Simulation summary

r²SCAN gives Nb6Pt3CuNi2 in C2/m (at 20 GPa) a DOS near EF (about ±0.4 eV) of 0.575 states/eV per atom.
GGA-PBEsol gives MgTlO6Cl in P312 an E_form of -0.42 eV atom⁻¹.
In the lab, GeTe (rhombohedral, R3m) shows a density of 6.18 g/cm³ (300 K). rVV10 gives GeTe (germanium telluride) in R-3m, #166 a ρ of 5.534 g cm⁻³, a mean nearest-neighbor separation of 2.812 Å, a lattice parameter a of 4.128 Å, a unit-cell edge length c of 24.43 Å and a smallest separation between any germanium atom and another atom of 2.812 Å.
HSE gives MgZr3O in Pm-3m (remark: without LO-TO splitting) a highest-frequency Γ mode without LO–TO splitting of 462 cm⁻¹.
DFT-LDA gives beta-ZrSi in Cmcm (remark: doubtful) a Fermi velocity averaged over the Fermi surface of 5.011 10⁵ m/s.
DFT-LDA gives intermetallic Sc3Pd2Ni in P4/mmm, #123 (under uniaxial strain of -3% in the [110] direction) an average volume per atom of 16.0 Å³/atom.
GGA-PBEsol predicts that W3NbC2N2 in Pmm2, #25 has a Debye temperature from elastic constants of 643.2 K.
DSH predicts that SiSn in P63mc (-1.5% biaxial strain in the (0001) plane) has a calculated minimum vertical band gap of 1.156 eV.